DFT results

At the DFT-PBEsol level, CuIn2Sn2 intermetallic [C2/c] (-4.5% strain applied along the [010] axis) shows a density of states within about 0.2 eV of the Fermi level of 0.402 states/eV per atom and an energy relative to the unstrained cell of 8.429 meV/atom.